DFT results

r²SCAN predicts that InAcGe (#63) has a density of 7.58 g/cm³, a cohesive energy of 3.85 eV/atom and a states at Fermi level of 0.567 per eV per atom.
HSEsol predicts that AlInN₂ (#33) has a calculated least direct gap of 2.87 eV, a calculated band gap with spin-orbit coupling of 2.86 eV, a density of 5.67 g/cm³ and an energy above competing phases of 11 meV/atom. Measurements on Al0.5In0.5N (alloy, wurtzite, P63mc) find an optical gap of 2.56 eV (film, sputtered on sapphire, degenerate n-type 10^20-10^21 cm-3, Burstein-Moss shifted).
r2SCAN+U gives MoTaO₅ (#15) a bulk modulus of 206 GPa.
r²SCAN gives SrTa4Ru5 (P4/mmm) a volume of 17.3 Å³/atom.
r²SCAN gives AlZr₆Ge (#225) a density of 6.51 g/cm³, an energy above competing phases of 110 meV/atom, a cohesive energy of 5.55 eV/atom and a states at Fermi level of 0.66 per eV per atom.
HSE gives CsGaSi3P4 (P21/m) a calculated least direct gap of 2.34 eV and a calculated band gap with spin-orbit coupling of 2.10 eV.
r²SCAN predicts that Sc2TiO5 (Cmcm) has an energy of formation of -3.67 eV/atom.
r²SCAN predicts that Ba2AgTaO5 (P4/mmm) has a volume of 16.1 Å³/atom.
G0W0@r2SCAN predicts that lead dioxide (#164) has a calculated band gap by G0W0 of 1.28 eV. Experiment gives PbO2 (β, P42/mnm) an optical gap of 1.7 eV.
r²SCAN predicts that Na₂CaO₄ (#122) has a bulk modulus of 59 GPa.
r²SCAN predicts that ScRbF₄ (#63) has a density of 3.24 g/cm³, an energy above competing phases of 19 meV/atom and a cohesive energy of 5.26 eV/atom.
r²SCAN predicts that the (0001) facet of Ta₂ScN₂ (#166) has a work function of 3.70 eV.